Calculated properties

An ordered alloy with C on 1 of 8 N sites in AlN [P63mc] (wurtzite structure, neutral Al8N7C cell of symmetry Cm, in tension along [0001], other stresses relaxed) was studied in r2SCAN (remark: the cell distorts with no load, and only one orientation of that was followed), where its transverse strain along [112̄0] at 1% tensile strain equals -0.1 %, its transverse strain along [112̄0] at 2.5% tensile strain equals -0.3 % and its transverse strain along [112̄0] at 3.1% tensile strain equals -0.4 %.

Within r2SCAN, RuAl [Pm-3m] (under a constant hydrostatic pressure of 4 GPa, in tension along [111], other stresses relaxed, stress and strain counted from the hydrostatic state) (remark: run without spin, though a magnetic state lies lower at the highest stress; past the first instability in r2SCAN) is found to have a transverse strain along [11̄0] at 15% tensile strain of -3.7 %, a transverse strain along [11̄0] at 17.5% tensile strain of -4.3 %, a transverse strain along [11̄0] at 20% tensile strain of -5.0 %, a transverse strain along [11̄0] at 22.5% tensile strain of -5.6 %, a transverse strain along [11̄0] at 25% tensile strain of -6.2 % and a transverse strain along [11̄0] at 27.5% tensile strain of -6.7 %.

Within r2SCAN, hexagonal Ru (ruthenium) [No. 194] (under a constant hydrostatic pressure of 4 GPa, in tension along [2-1-10], other stresses relaxed, stress and strain counted from the hydrostatic state) is found to have a transverse strain along [0001] at 13.8% tensile strain of -3.3 % and a transverse strain along [0001] at 15% tensile strain of -3.8 %.

tetragonal IrO₂ (iridium oxide) [No. 136] (rutile-type structure, in tension along [100], other stresses relaxed) was studied in r2SCAN (remark: run without spin, though a magnetic state lies lower at the highest stress), where its transverse strain along [010] at 30% tensile strain equals -19.2 %, its transverse strain along [010] at 32.5% tensile strain equals -20.3 %, its transverse strain along [010] at 35% tensile strain equals -21.5 % and its transverse strain along [010] at 37.5% tensile strain equals -22.4 %.

cubic RuSi (ruthenium monosilicide) [No. 221] (in tension along [111], other stresses relaxed) was studied in r2SCAN (remark: past the first instability in r2SCAN), where its transverse strain along [11̄0] at 25% tensile strain equals -6.2 %, its transverse strain along [11̄0] at 27.5% tensile strain equals -6.7 %, its transverse strain along [11̄0] at 30% tensile strain equals -7.2 % and its transverse strain along [11̄0] at 32.5% tensile strain equals -7.7 %.

TiN [Fm-3m] (in tension along [110], other stresses relaxed) was studied in r2SCAN (remark: past the first instability in r2SCAN), where its lateral strain normal to both the tensile axis and [001] at 30% elongation equals -4.6 %, its lateral strain normal to both the tensile axis and [001] at 32.5% elongation equals -4.6 %, its lateral strain normal to both the tensile axis and [001] at 35% elongation equals -4.5 %, its lateral strain normal to both the tensile axis and [001] at 37.5% elongation equals -4.3 %, its lateral strain normal to both the tensile axis and [001] at 40% elongation equals -4.1 % and its lateral strain normal to both the tensile axis and [001] at 42.5% elongation equals -3.9 %.

Pt [Fm-3m] (in tension along [110], other stresses relaxed) was studied in r2SCAN (remark: a lower, probably false magnetic state was set aside), where its transverse strain along [001] at 5% tensile strain equals -3.2 %.

orthorhombic NiSi (nickel monosilicide) [No. 62] (MnP-type structure, axes b < a < c, in tension along [011], other stresses relaxed) was studied in r2SCAN (remark: the structure may change to another form before the highest stress), where its lateral strain normal to both the tensile axis and [100] at 15% elongation equals -3.5 %, its lateral strain normal to both the tensile axis and [100] at 17.5% elongation equals -3.6 %, its lateral strain normal to both the tensile axis and [100] at 18.8% elongation equals -3.8 % and its lateral strain normal to both the tensile axis and [100] at 19.4% elongation equals -3.9 %.

Within r2SCAN, Mo [Im-3m] (under a constant hydrostatic pressure of 8 GPa, in tension along [100], other stresses relaxed, stress and strain counted from the hydrostatic state) is found to have a transverse strain along [010] at 15% tensile strain of -4.3 %.

cubic AuAl₂ (purple plague) [No. 225] (fluorite-type structure, in tension along [100], other stresses relaxed) was studied in r2SCAN, where its lateral strain normal to both the tensile axis and [010] at 15% elongation equals -5.2 %.

Within r2SCAN, tetragonal WSi₂ (tungsten disilicide) [No. 139] (C11b structure, in tension along [001], other stresses relaxed) (remark: past the first instability in r2SCAN) is found to have a transverse strain along [100] at 10% tensile strain of -1.6 %, a transverse strain along [100] at 12.5% tensile strain of -1.9 %, a transverse strain along [100] at 15% tensile strain of -2.3 %, a transverse strain along [100] at 17.5% tensile strain of -2.6 % and a transverse strain along [100] at 20% tensile strain of -2.8 %.

Within r2SCAN, cubic W (tungsten) [No. 229] (in tension along [110], other stresses relaxed) is found to have a transverse strain along [001] at 15% tensile strain of -2.9 %, a transverse strain along [001] at 17.5% tensile strain of -3.4 % and a transverse strain along [001] at 20% tensile strain of -3.8 %.

Within r2SCAN, cubic MgO (magnesium oxide) [No. 225] (in tension along [111], other stresses relaxed) (remark: past the first instability in r2SCAN) is found to have a lateral strain normal to both the tensile axis and [11̄0] at 32.5% elongation of 1.2 %, a lateral strain normal to both the tensile axis and [11̄0] at 35% elongation of 1.6 %, a lateral strain normal to both the tensile axis and [11̄0] at 37.5% elongation of 2.0 %, a lateral strain normal to both the tensile axis and [11̄0] at 40% elongation of 2.5 %, a lateral strain normal to both the tensile axis and [11̄0] at 42.5% elongation of 2.9 % and a lateral strain normal to both the tensile axis and [11̄0] at 45% elongation of 3.3 %.

Within r2SCAN, NbN [Fm-3m] (in tension along [111], other stresses relaxed) (remark: in r2SCAN the structure is unstable, or nearly so, even before it's strained) is found to have a transverse strain along [11̄0] at 30% tensile strain of -7.8 %, a transverse strain along [11̄0] at 32.5% tensile strain of -8.1 %, a transverse strain along [11̄0] at 35% tensile strain of -8.3 %, a transverse strain along [11̄0] at 37.5% tensile strain of -8.4 %, a transverse strain along [11̄0] at 40% tensile strain of -8.5 % and a transverse strain along [11̄0] at 42.5% tensile strain of -8.6 %.

Within r2SCAN, cubic GaAs (gallium arsenide) [No. 216] (in compression along [100], other stresses relaxed) is found to have a lateral strain in the [010] direction at 24% axial compression of 10.1 %, a lateral strain in the [010] direction at 26% axial compression of 11.0 % and a lateral strain in the [010] direction at 28% axial compression of 12.0 %.

Within r2SCAN, hexagonal Si₃N₄ (silicon nitride) [No. 176] (β-Si3N4-type structure, in tension along [2-1-10], other stresses relaxed) is found to have a lateral strain normal to both the tensile axis and [0001] at 15% elongation of -5.9 %, a lateral strain normal to both the tensile axis and [0001] at 17.5% elongation of -6.7 %, a lateral strain normal to both the tensile axis and [0001] at 20% elongation of -7.5 %, a lateral strain normal to both the tensile axis and [0001] at 21.6% elongation of -8.0 %, a lateral strain normal to both the tensile axis and [0001] at 22.5% elongation of -8.3 % and a lateral strain normal to both the tensile axis and [0001] at 23.1% elongation of -7.8 %.

Within r2SCAN, cubic CdTe (cadmium telluride) [No. 216] (in tension along [100], other stresses relaxed) is found to have a lateral strain normal to both the tensile axis and [010] at 15% elongation of -5.3 %, a lateral strain normal to both the tensile axis and [010] at 17.5% elongation of -6.0 %, a lateral strain normal to both the tensile axis and [010] at 20% elongation of -6.6 %, a lateral strain normal to both the tensile axis and [010] at 22.5% elongation of -7.2 %, a lateral strain normal to both the tensile axis and [010] at 25% elongation of -7.7 % and a lateral strain normal to both the tensile axis and [010] at 27.5% elongation of -8.2 %.

TaN [Fm-3m] (in tension along [111], other stresses relaxed) was studied in r2SCAN (remark: in r2SCAN the structure is unstable, or nearly so, even before it's strained), where its lateral strain normal to both the tensile axis and [11̄0] at 1% elongation equals -0.4 %, its lateral strain normal to both the tensile axis and [11̄0] at 2.5% elongation equals -1.1 %, its lateral strain normal to both the tensile axis and [11̄0] at 5% elongation equals -2.1 %, its lateral strain normal to both the tensile axis and [11̄0] at 7.5% elongation equals -3.0 %, its lateral strain normal to both the tensile axis and [11̄0] at 10% elongation equals -3.9 % and its lateral strain normal to both the tensile axis and [11̄0] at 12.5% elongation equals -4.8 %.

An ordered alloy with Sc substituting for 1 of 8 In atoms in InP (indium phosphide) [No. 216] (neutral In7ScP8 cell of symmetry F-43m, in tension along [111], other stresses relaxed) was studied in r2SCAN, where its transverse strain along [11̄0] at 1% tensile strain equals -0.3 %, its transverse strain along [11̄0] at 2.5% tensile strain equals -0.6 %, its transverse strain along [11̄0] at 5% tensile strain equals -1.2 %, its transverse strain along [11̄0] at 7.5% tensile strain equals -1.7 %, its transverse strain along [11̄0] at 10% tensile strain equals -2.1 % and its transverse strain along [11̄0] at 12.5% tensile strain equals -2.4 %.

Within r2SCAN, hexagonal SiC (silicon carbide) [No. 186] (4H polytype, in compression along [2-1-10], other stresses relaxed) is found to have a lateral strain normal to both the load axis and [0001] at 0.8% axial compression of 0.2 %, a lateral strain normal to both the load axis and [0001] at 2% axial compression of 0.4 %, a lateral strain normal to both the load axis and [0001] at 4% axial compression of 0.8 %, a lateral strain normal to both the load axis and [0001] at 6% axial compression of 1.2 %, a lateral strain normal to both the load axis and [0001] at 8% axial compression of 1.6 % and a lateral strain normal to both the load axis and [0001] at 10% axial compression of 1.8 %.

cubic Ir (iridium) [No. 225] (under a constant hydrostatic pressure of 8 GPa, in tension along [100], other stresses relaxed, stress and strain counted from the hydrostatic state) was studied in r2SCAN (remark: past the first instability in r2SCAN), where its transverse strain along [010] at 27.5% tensile strain equals -5.6 %, its transverse strain along [010] at 30% tensile strain equals -6.0 % and its transverse strain along [010] at 32.5% tensile strain equals -6.4 %.

hexagonal WC (tungsten carbide) [No. 187] (WC-type structure, in tension along [2-1-10], other stresses relaxed) was studied in r2SCAN, where its lateral strain normal to both the tensile axis and [0001] at 1% elongation equals -0.3 %, its lateral strain normal to both the tensile axis and [0001] at 2.5% elongation equals -0.8 %, its lateral strain normal to both the tensile axis and [0001] at 5% elongation equals -1.5 %, its lateral strain normal to both the tensile axis and [0001] at 7.5% elongation equals -2.2 %, its lateral strain normal to both the tensile axis and [0001] at 10% elongation equals -2.9 % and its lateral strain normal to both the tensile axis and [0001] at 12.5% elongation equals -3.6 %.

Within r2SCAN, tetragonal MoSi₂ (molybdenum disilicide) [No. 139] (C11b structure, in compression along [110], other stresses relaxed) is found to have a lateral strain in the [001] direction at 0.8% axial compression of 0.1 %, a lateral strain in the [001] direction at 2% axial compression of 0.3 %, a lateral strain in the [001] direction at 4% axial compression of 0.8 %, a lateral strain in the [001] direction at 6% axial compression of 1.3 %, a lateral strain in the [001] direction at 8% axial compression of 1.9 % and a lateral strain in the [001] direction at 10% axial compression of 2.7 %.

An ordered alloy with Sn substituting for 1 of 16 C atoms in C (carbon) [No. 227] (neutral C15Sn cell of symmetry F-43m, in tension along [111], other stresses relaxed) was studied in r2SCAN, where its transverse strain along [11̄0] at 1% tensile strain equals -0.2 %, its transverse strain along [11̄0] at 2.5% tensile strain equals -0.6 %, its transverse strain along [11̄0] at 3.8% tensile strain equals -0.9 %, its transverse strain along [11̄0] at 4.4% tensile strain equals -1.0 %, its transverse strain along [11̄0] at 5% tensile strain equals -1.2 % and its transverse strain along [11̄0] at 5.6% tensile strain equals -1.4 %.

cubic NiAl (nickel monoaluminide) [No. 221] (under a constant hydrostatic pressure of 4 GPa, in tension along [100], other stresses relaxed, stress and strain counted from the hydrostatic state) was studied in r2SCAN, where its lateral strain normal to both the tensile axis and [010] at 30% elongation equals -9.7 %, its lateral strain normal to both the tensile axis and [010] at 32.5% elongation equals -10.0 %, its lateral strain normal to both the tensile axis and [010] at 35% elongation equals -10.3 % and its lateral strain normal to both the tensile axis and [010] at 37.5% elongation equals -10.6 %.

cubic Si (silicon) [No. 227] (in tension along [221], other stresses relaxed) was studied in r2SCAN, where its transverse strain along [11̄0] at 1% tensile strain equals -0.1 %, its transverse strain along [11̄0] at 2.5% tensile strain equals -0.2 %, its transverse strain along [11̄0] at 5% tensile strain equals -0.4 %, its transverse strain along [11̄0] at 7.5% tensile strain equals -0.6 %, its transverse strain along [11̄0] at 10% tensile strain equals -0.7 % and its transverse strain along [11̄0] at 12.5% tensile strain equals -0.8 %.

cubic Ta (tantalum) [No. 229] (in compression along [110], other stresses relaxed) was studied in r2SCAN, where its lateral strain in the [001] direction at 11.2% axial compression equals 7.8 %, its lateral strain in the [001] direction at 12% axial compression equals 9.0 %, its lateral strain in the [001] direction at 12.5% axial compression equals 9.9 %, its lateral strain in the [001] direction at 13% axial compression equals 10.7 % and its lateral strain in the [001] direction at 14% axial compression equals 12.6 %.

Within r2SCAN, monoclinic Ga₂O₃ (gallium(III) oxide) [No. 12] (β-gallia-type structure, axes b < c < a, β = 104°, in tension along [101], other stresses relaxed) is found to have a lateral strain normal to both the tensile axis and [010] at 10.9% elongation of -3.5 %, a lateral strain normal to both the tensile axis and [010] at 11.7% elongation of -3.5 % and a lateral strain normal to both the tensile axis and [010] at 12.5% elongation of -3.4 %.

BaTiO3 [P4mm] (tetragonal perovskite structure, in tension along [110], other stresses relaxed) was studied in r2SCAN (remark: in r2SCAN the structure is unstable, or nearly so, even before it's strained), where its lateral strain normal to both the tensile axis and [001] at 45% elongation equals 2.0 %, its lateral strain normal to both the tensile axis and [001] at 47.5% elongation equals 2.0 %, its lateral strain normal to both the tensile axis and [001] at 50% elongation equals 1.9 % and its lateral strain normal to both the tensile axis and [001] at 52.5% elongation equals 1.8 %.

Within r2SCAN, cubic Ag (silver) [No. 225] (in tension along [110], other stresses relaxed) is found to have a lateral strain normal to both the tensile axis and [001] at 1% elongation of 0.0 %, a lateral strain normal to both the tensile axis and [001] at 2.5% elongation of 0.2 %, a lateral strain normal to both the tensile axis and [001] at 5% elongation of 0.5 %, a lateral strain normal to both the tensile axis and [001] at 6.2% elongation of 0.7 %, a lateral strain normal to both the tensile axis and [001] at 6.9% elongation of 0.8 % and a lateral strain normal to both the tensile axis and [001] at 7.5% elongation of 0.9 %.

Within r2SCAN, an ordered alloy with Si substituting for 1 of 8 N atoms in GaN (gallium nitride) [No. 186] (wurtzite structure, neutral Ga8N7Si cell of symmetry P3m1, in tension along [0001], other stresses relaxed) is found to have a lateral strain normal to both the tensile axis and [21̄1̄0] at 10% elongation of -1.4 %, a lateral strain normal to both the tensile axis and [21̄1̄0] at 10.3% elongation of -1.5 % and a lateral strain normal to both the tensile axis and [21̄1̄0] at 12.5% elongation of -1.2 %.

Within r2SCAN, cubic InSb (indium antimonide) [No. 216] (in tension along [100], other stresses relaxed) is found to have a lateral strain normal to both the tensile axis and [010] at 15% elongation of -4.1 %, a lateral strain normal to both the tensile axis and [010] at 17.5% elongation of -4.6 %, a lateral strain normal to both the tensile axis and [010] at 20% elongation of -5.1 %, a lateral strain normal to both the tensile axis and [010] at 22.5% elongation of -5.5 %, a lateral strain normal to both the tensile axis and [010] at 25% elongation of -6.2 % and a lateral strain normal to both the tensile axis and [010] at 27.5% elongation of -6.8 %.